the aqueous equilibrium [VO(C2HO4)(OH)(H2O)2]⁺ ⇌ [VO(C2O4)(OH)(H2O)2] + H⁺, ligand, in any protonation state: oxalate by PBE0-D3(BJ)/SMD//B3LYP-D4 with 12 explicit outer waters (remark: the same calculation in ωB97M-V/SMD missed its lab check; the method's mean absolute error on like measurements is 2.2 log units; a species often fell apart among outer waters) → pKa at 25 °C -7.3
reaction [Y(OH)(H2O)7]²⁺ ⇌ [Y(OH)2(H2O)5]⁺ + H2O + H⁺ in aqueous solution by ωB97M-V/SMD//B3LYP-D4 with no outer waters and a literature proton hydration energy (remark: this method missed its lab check; the method's mean absolute error on like measurements is 4.1 log units) → pKa at 25 °C 8.2, standard Gibbs energy of reaction at 25 °C 46.6 kJ/mol
dissociation of aqueous [Ru(C2H5O7P2)(H2O)4] into H⁺ and [Ru(C2H5O7P2)(OH)(H2O)3]⁻, ligand, in any protonation state: 1-hydroxyethane-1,1-diphosphonate by PBE0-D3(BJ)/SMD//B3LYP-D4 with 12 explicit outer waters (remark: the same calculation in ωB97M-V/SMD missed its lab check; the method's mean absolute error on like measurements is 2.2 log units) → pKa at 25 °C 4.1
the aqueous equilibrium [RuO(O2)(OH)2(H2O)] ⇌ [RuO(O2)(OH)3]⁻ + H⁺, ligand, in any protonation state: peroxide by PBE0-D3(BJ)/SMD//B3LYP-D4 with 12 explicit outer waters (remark: the same calculation in ωB97M-V/SMD missed its lab check; the method's mean absolute error on like measurements is 2.2 log units; a ligand is largely a radical, so the oxidation state is only formal) → pKa at 25 °C 8.5
the aqueous equilibrium NH2OH ⇌ NH2O⁻ + H⁺, ligand, in any protonation state: hydroxylamine by PBE0-D3(BJ)/SMD//B3LYP-D4 with no outer waters and a literature proton hydration energy (remark: the same calculation in ωB97M-V/SMD missed its lab check; the method's mean absolute error on like measurements is 3.8 log units) → pKa at 25 °C 27.1
H⁺ release from aqueous [YF2(H2O)6]⁺ to form dissolved [YF2(OH)(H2O)5] by ωB97M-V/SMD//B3LYP-D4 with 12 explicit outer waters (remark: this method missed its lab check; the method's mean absolute error on like measurements is 1.6 log units) → pKa at 25 °C 10.0, standard Gibbs energy of reaction at 25 °C 56.9 kJ/mol
formation of [Co(C6H5O7)(OH)(H2O)2]²⁻(aq) and H⁺(aq) from [Co(C6H5O7)(H2O)3]⁻(aq), ligand, in any protonation state: citrate by r2SCAN-D4/SMD//B3LYP-D4 with 12 explicit outer waters (remark: the same calculation in ωB97M-V/SMD missed its lab check; the method's mean absolute error on like measurements is 2.6 log units) → pKa at 25 °C 11.0
dissociation of aqueous [NbOF(OH)2(H2O)2] into H⁺ and [NbOF(OH)3(H2O)]⁻ by r2SCAN-D4/SMD//B3LYP-D4 with no outer waters and a literature proton hydration energy (remark: the same calculation in ωB97M-V/SMD missed its lab check; the method's mean absolute error on like measurements is 4.0 log units) → pKa at 25 °C 5.6
dissociation of aqueous [Cu(C2H4NO2)(H2O)] into H⁺ and [Cu(C2H4NO2)(OH)]⁻, ligand, in any protonation state: glycinate by ωB97M-V/SMD//B3LYP-D4 with no outer waters and a literature proton hydration energy (remark: this method missed its lab check; the method's mean absolute error on like measurements is 4.1 log units) → pKa at 25 °C 9.8, standard Gibbs energy of reaction at 25 °C 55.9 kJ/mol
the aqueous equilibrium [PtCl(OH)3(H2O)2] ⇌ [PtCl(OH)4(H2O)]⁻ + H⁺ by DLPNO-CCSD(T)/CBS//B3LYP-D4 plus ωB97M-V/SMD solvation with no outer waters and a literature proton hydration energy (remark: the same calculation in ωB97M-V/SMD missed its lab check; the method's mean absolute error on like measurements is 4.4 log units) → pKa at 25 °C 4.7
reaction [Ge(C4H4O6)(OH)2(H2O)] + H2O ⇌ [Ge(C4H4O6)(OH)3(H2O)]⁻ + H⁺ in aqueous solution, ligand, in any protonation state: L-tartrate by ωB97M-V/SMD//B3LYP-D4 with no outer waters and a literature proton hydration energy (remark: this method missed its lab check; the method's mean absolute error on like measurements is 4.1 log units) → pKa at 25 °C 0.6, standard Gibbs energy of reaction at 25 °C 3.5 kJ/mol
reversible dissociation of C3H7NO3(aq) to C3H6NO3⁻(aq) and H⁺(aq), ligand, in any protonation state: L-serinate by r2SCAN-D4/SMD//B3LYP-D4 with 12 explicit outer waters (remark: the method's mean absolute error on like measurements is 2.0 log units) → pKa at 25 °C 8.2
dissociation of aqueous [Hf(C6H5O7)(OH)(H2O)3] into H⁺ and [Hf(C6H5O7)(OH)2(H2O)2]⁻, ligand, in any protonation state: citrate by ωB97M-V/SMD//B3LYP-D4 with no outer waters and a literature proton hydration energy (remark: this method missed its lab check; the method's mean absolute error on like measurements is 4.1 log units) → pKa at 25 °C 2.4, standard Gibbs energy of reaction at 25 °C 13.7 kJ/mol
dissociation of aqueous [Cu(C4H4O6)(H2O)3] into H⁺ and [Cu(C4H3O6)(H2O)3]⁻, ligand, in any protonation state: L-tartrate by r2SCAN-D4/SMD//B3LYP-D4 with no outer waters and a literature proton hydration energy (remark: the same calculation in ωB97M-V/SMD missed its lab check; the method's mean absolute error on like measurements is 4.0 log units) → pKa at 25 °C 7.5
the aqueous equilibrium [Fe(C2H3N3)(H2O)5]²⁺ ⇌ [Fe(C2H2N3)(H2O)5]⁺ + H⁺, ligand, in any protonation state: 1,2,4-triazole by PBE0-D3(BJ)/SMD//B3LYP-D4 with 12 explicit outer waters (remark: the same calculation in ωB97M-V/SMD missed its lab check; the method's mean absolute error on like measurements is 2.2 log units) → pKa at 25 °C 7.4
reaction [Pd(NH3)3(H2O)]²⁺ ⇌ [Pd(NH3)3(OH)]⁺ + H⁺ in aqueous solution by r2SCAN-D4/SMD//B3LYP-D4 with 12 explicit outer waters (remark: the same calculation in ωB97M-V/SMD missed its lab check; the method's mean absolute error on like measurements is 2.6 log units) → pKa at 25 °C 4.4